r2SCAN+rVV10 predicts that Y2Zr2O2N2I3F in C2/m, monoclinic has a net magnetization of 0.00 Bohr magnetons per atom.

r2SCAN predicts that Mn3Al5 in I-42d, tetragonal has a net magnetization of 0.00 Bohr magnetons per atom.

r2SCAN predicts that Fe3IrCd in P-1 (remark: the magnetic order is undecided) has a net magnetization of 1.90 Bohr magnetons per atom.

r2SCAN+rVV10 predicts that Ni3CuGaGe3 in Pm, monoclinic has a net magnetization of 0.00 Bohr magnetons per atom.

r2SCAN predicts that Ba3CaGeN4 in P1, triclinic has a net magnetization of 0.00 Bohr magnetons per atom.

r2SCAN+rVV10 gives CoAuSe2 in R-3m, rhombohedral a net magnetization of 0.00 Bohr magnetons per atom.

r2SCAN gives AlMo3N5 in P-1 a net magnetization of 0.01 Bohr magnetons per atom.

r2SCAN predicts that Y3Rh2Ge in Cmcm, orthorhombic has a net magnetization of 0.00 Bohr magnetons per atom.

r2SCAN+U gives CsFePO5 in P-1, triclinic a net magnetization of 0.00 Bohr magnetons per atom.

r2SCAN+rVV10 gives Sc2Ge2Te5 in R-3m, rhombohedral a net magnetization of 0.00 Bohr magnetons per atom.

r2SCAN predicts that CsRbAg2(NO3)2F2 in P-6m2, hexagonal has a net magnetization of 0.00 Bohr magnetons per atom.

r2SCAN predicts that Ti3CrRu8GaGe3 in Pm-3m, cubic has a net magnetization of 0.00 Bohr magnetons per atom.

r2SCAN+rVV10 gives MgAgBi in Pnma a net magnetization of 0.00 Bohr magnetons per atom.

r2SCAN+U predicts that NaGa2Cr2O4 in P-3m1 has a net magnetization of 0.00 Bohr magnetons per atom.

r2SCAN+U gives La5Cr5O14 in Pmc21 a net magnetization of 0.00 Bohr magnetons per atom.

r2SCAN+rVV10 gives AgGaSnO2 in P1, triclinic a net magnetization of 0.00 Bohr magnetons per atom.